Simulation summary

According to r2SCAN+rVV10 on rescaled r2SCAN geometries, the Heᵢ defect in W [No. 223] (another low-energy configuration, He with 4 neighboring W, 1.61 Å from the closest W site of the perfect crystal) (remark: not checked against measurements) has a relative energy (above r2SCAN's most stable site, which has He next to 4 W; without zero-point energy) of 0.08 eV. According to PBEsol on rescaled r2SCAN geometries, the Clᵢ defect in tantalum nitride Ta₂N [No. 162] (another low-energy site, Cl coordinated by 6 Ta and 1 N, host N displaced off its lattice sites, 2.06 Å from the nearest ideal Ta site) (remark: not checked against measurements; the lowest interstitial has a host atom off its site, which may take a high barrier to reach) has a relative energy (above r2SCAN's most stable site, which has Cl next to 6 Ta and 1 N, host N displaced off the lattice sites; without zero-point energy) of 0.07 eV. According to r2SCAN+rVV10 on rescaled r2SCAN geometries, the Clᵢ defect in titanium nitride Ti₂N [No. 136] (other low-energy Cl position, 6 Ti + 2 N coordination, distance to nearest ideal Ti site 1.77 Å) (remark: not checked against measurements; the lowest interstitial has a host atom off its site, which may take a high barrier to reach) has a relative energy (above r2SCAN's most stable site, which has Cl next to 6 Ti, host N displaced off the lattice sites; without zero-point energy) of 0.08 eV. At the r²SCAN level, the Sᵢ defect in molybdenum nitride MoN [No. 62] (alternative low-energy site, S kicks out a host N atom and occupies its site, coordinated by 6 Mo and 7 N, 0.08 Å from the nearest ideal N position, with host N displaced off-lattice) (remark: not checked against measurements; the small cell strains the interstitial, raising its energy) shows a relative energy (above r2SCAN's most stable site, which has S next to 6 Mo and 7 N, host N displaced off the lattice sites; without zero-point energy) of 0.07 eV. At the r²SCAN level, the Nᵢ defect in Ni-Al compound Ni₂Al₃ [No. 164] (other low-energy N site, coordination shell 4 Al + 1 Ni, distance to nearest ideal Ni position 1.58 Å) (remark: not checked against measurements; the lowest interstitial has a host atom off its site, which may take a high barrier to reach) shows a relative energy (above r2SCAN's most stable site, which has N next to 4 Al, host Ni displaced off the lattice sites; without zero-point energy) of 0.07 eV. At the r²SCAN level, the Oᵢ defect in vanadium silicide VSi₂ [No. 180] (alternative low-energy configuration, O coordinated to 2 Si and 1 V, 1.39 Å from the closest Si site of the defect-free lattice) (remark: not checked against measurements) shows a relative energy (above r2SCAN's most stable site, which has O next to 2 Si and 2 V; without zero-point energy) of 0.05 eV.